{"compound": "bare Cu(100)", "system": "surface Cu atom (bonded to H and 8 Cu; level with the adsorbate-free surface's top heavy atom; one of 4 alike) beside reacted trisilylamine (split into H8NSi3 (on Cu) and H (on Cu)), coverage 0.99 per nm²", "method": "r2SCAN+rVV10", "remark": "other products may be lower", "d(Cu–H) [Å]": 1.87, "d_min(Cu–Cu) [Å]": 2.47, "longest Cu–Cu bond length [Å]": 2.55}